compound, symmetry, system, theory, result
rhombohedral WScN3, R3c, -, r2SCANh, calculated least direct gap 2.51 eV; calculated band gap with spin-orbit coupling 2.34 eV; density 7.82 g/cm³; energy above competing phases 60 meV/atom
tetragonal Zr3GeO8, I-42m, -, r2SCAN, density 5.96 g/cm³; energy above competing phases 2 meV/atom; cohesive energy 6.89 eV/atom
monoclinic Rh2CoSe4, C2/m, -, r2SCAN, shear modulus 42 GPa; Young's modulus 108 GPa
tetragonal Zr2Si, I4/mcm, (312) face, r2SCAN+rVV10, work function 3.77 eV